the reaction of SnCl4 with HCOOH to form Sn(HCOO)Cl3 and HCl in the gas phase was studied in PBE0-D3(BJ)//ωB97X-D3(BJ), where its molar reaction enthalpy ΔrH at T = 298 K equals 36.8 kJ/mol.